Calculated properties

Cl diffusion along the Σ17 (410)[001] symmetric tilt grain boundary in fcc Cu / DFT (r2SCAN) (remark: this method missed its lab check) / Cl_Cu–V_Cu pair migration barrier along [001] 1.26 eV / Cl_Cu–V_Cu pair migration barrier along [1-40] 1.81 eV / energy barrier for Cl interstitial or interstitialcy migration along [1-40] 1.28 eV